- Ce2O2(CN2) (P-3m1): r²SCAN net magnetic moment 0.00 μB per atom